DFT results

According to r2SCAN, VW4Ge3 [I4/mcm] (+1.5% biaxial strain in the (001) plane) has a (001) out-of-plane strain of -1.153 %.
At the PBEsol level, Fe2NpSi2 [I4/mmm] (+3% biaxial strain parallel to (001)) shows a (001) out-of-plane strain of -2.274 %.
At the r2SCAN level, W3CrTa4N4 [I4mm] (+1.5% biaxial strain parallel to (001)) shows a (001) out-of-plane strain of -1.092 %.
At the r2SCAN level, FeCa2O3Cl [P4/nmm] (-2% biaxial strain parallel to (001)) shows a (001) out-of-plane strain of 2.716 %.
At the r2SCAN+D3(BJ) level, Hf3Te2 [I4/mmm] (-1.2% biaxial strain parallel to (001)) shows a (001) out-of-plane strain of 0.716 %.
At the HSE06 level, Ag2ZnSiS4 [I-4] (-1.5% biaxial strain in the (001) plane) shows a (001) out-of-plane strain of 2.053 %.
According to HSE06, AuSr2LiO4 [P4/mmm] (-2% biaxial strain parallel to (001)) has a (001) out-of-plane strain of 0.795 %.
According to r2SCAN, Cu2Ba2AsSbF2 [P4mm] (-2.4% biaxial strain parallel to (001)) has a (001) out-of-plane strain of 3.411 %.
At the r2SCAN level, PdPtHf4 [P4/mmm] (-1.5% biaxial strain parallel to (001)) shows a (001) out-of-plane strain of 2.376 %.
According to r2SCAN, ScCaSb2 [I4/mmm] (+2.4% biaxial strain parallel to (001)) has a (001) out-of-plane strain of -1.198 %.
At the r2SCAN level, La2Sb [I4/mmm] (+3.6% biaxial strain parallel to (001)) shows a (001) out-of-plane strain of -2.358 %.
According to PBEsol, UPd2Si2 [I4/mmm] (+1.2% biaxial strain in the (001) plane) has a (001) out-of-plane strain of -1.194 %.
According to HSE06, β-MnO2 [P4_2/mnm] (-0.75% biaxial strain parallel to (001)) has a (001) out-of-plane strain of 0.469 %.
According to PBEsol, Cu2Ag2Co [I4/mmm] (+1% biaxial strain parallel to (001)) has a (001) out-of-plane strain of -1.706 %.
According to r2SCAN, Ti2Cr [I4/mmm] (-3% biaxial strain in the (001) plane) has a (001) out-of-plane strain of 3.394 %.
At the PBEsol level, PuIn3 [P4/mmm] (+0.8% biaxial strain in the (001) plane) (remark: not the ground state) shows a (001) out-of-plane strain of -0.730 %.
According to r2SCAN, LaTeSe2O [P4/nmm] (+1.5% biaxial strain parallel to (001)) has a (001) out-of-plane strain of -0.940 %.
According to r2SCAN, Cu2Pd3W [P4/mmm] (-2% biaxial strain parallel to (001)) has a (001) out-of-plane strain of 2.921 %.
At the r2SCAN level, Cu6IrNi [P4/mmm] (+1% biaxial strain parallel to (001)) shows a (001) out-of-plane strain of -1.811 %.
According to r2SCAN, Y2OsPt3Si4 [P-4m2] (-1.2% biaxial strain in the (001) plane) has a (001) out-of-plane strain of 1.254 %.
At the r2SCAN level, Nb5Ta2 [I4/mmm] (+2% biaxial strain parallel to (001)) shows a (001) out-of-plane strain of -2.110 %.
At the r2SCAN level, CoB [I4_1/amd] (+1% biaxial strain parallel to (001)) shows a (001) out-of-plane strain of -0.746 %.
According to PBEsol, D022 Pt3V (+1.2% biaxial strain parallel to (001)) has a (001) out-of-plane strain of -1.418 %.
According to PBEsol, Ni3CoPtFe5 [P4mm] (+0.8% biaxial strain parallel to (001)) has a (001) out-of-plane strain of -1.013 %.
According to r2SCAN+D3(BJ), Sn5MgO6 [P4mm] (+1% biaxial strain parallel to (001)) has a (001) out-of-plane strain of -0.904 %.
According to HSE06, Ga2Al2ScN5 [I-4m2] (-0.5% biaxial strain parallel to (001)) has a (001) out-of-plane strain of 0.535 %.
According to r2SCAN, Al2PdIr2MnTi2 [P-4m2] (+1.6% biaxial strain parallel to (001)) has a (001) out-of-plane strain of -1.852 %.
At the PBEsol level, TiCoCu [I4mm] (+0.8% biaxial strain in the (001) plane) shows a (001) out-of-plane strain of -0.836 %.
According to PBEsol, NiPt6Fe [P4/mmm] (+1% biaxial strain parallel to (001)) has a (001) out-of-plane strain of -1.180 %.
At the r2SCAN level, Ga4Ta2Sc [I4/mmm] (-1.5% biaxial strain parallel to (001)) shows a (001) out-of-plane strain of 0.844 %.
According to PBEsol, Fe6Ga2N [P4/mmm] (+1.6% biaxial strain in the (001) plane) has a (001) out-of-plane strain of -2.445 %.
According to r2SCAN, Al3Co3NbTa [P4mm] (+1% biaxial strain parallel to (001)) has a (001) out-of-plane strain of -1.325 %.